Computed values

Y2SbTe (space group P4/mmm), (110) surface, 15.3 Å film
functional: PBEsol
surface energy γ: 0.55 J m⁻²

Mg4MnN8Ta3 (space group R-3m), neutral magnesium vacancy defect (Vac_Mg) (site 2 of 2), simulation box of 32 atoms
functional: PBEsol+DMFT
largest long-lived d-shell local moment in the paramagnetic state: 4.516 μB
maximum equal-time d-shell moment: 4.573 μB

Ga2PdRu, (110)-oriented film, approximately 9 Å thick, with Al on the outermost Ga sites
functional: HISS
near-Fermi-level density of states (DOS, window half-width ≈ 0.2 eV): 0.253 states/eV per atom

B2Os3Zr (space group P6/mmm)
functional: MS-B86bl
E_form: -0.31 eV per atom

Al3Ir2RhZr3 (10-10) surface (space group P-62m), thickness t = 6.1 Å
functional: r²SCAN+SOC
near-Fermi-level density of states (DOS, window half-width ≈ 0.2 eV): 0.679 states/eV per atom

BiRh4Sn3Sr2 (space group P-4m2), neutral tin-on-rhodium antisite defect (Sn_Rh) (site 2 of 3), simulation box of 30 atoms
functional: PBEsol
near-Fermi-level density of states (DOS, window half-width ≈ 0.4 eV): 0.575 states/eV per atom

Al3PtRu2, (101)-oriented film, approximately 11 Å thick, {310} in cubic notation
functional: PBEsol
unit-cell parameter a: 3.013 angstrom
cell length b: 9.394 angstrom
⟨d_NN⟩: 2.511 angstrom
z_max − z_min of the atomic positions: 10.15 angstrom

tetragonal perovskite KNbO3, fluorine incorporated on the oxygen sublattice (F_O) (next to 2 Nb), 1 of 24 replaced
functional: HSE06
remark: doubtful
energy of substitution: -0.66 eV

As3Ga5PSb (010) surface (space group Imm2), thickness t = 6.1 Å
functional: r2SCAN
surface energy γ: 0.73 J m⁻²

Al4Ge2RhY (space group R-3m), neutral germanium vacancy defect (Vac_Ge), simulation box of 32 atoms
functional: LDA
near-Fermi-level density of states (DOS, window half-width ≈ 0.4 eV): 0.310 states/eV per atom

double perovskite AlO6Sr2Ta, platinum incorporated on the aluminum sublattice (Pt_Al), 1 of 4 replaced
functional: N12-SX
calculated width of the largest electronic gap close to E_F: 2.718 eV
calculated highest occupied to lowest unoccupied eigenvalue gap: 0.000 eV

AlCu2LaMg (100) surface (space group I-4m2), thickness t = 6.2 Å
functional: PBEsol
remark: doubtful
near-Fermi-level density of states (DOS, window half-width ≈ 0.2 eV): 0.893 states/eV per atom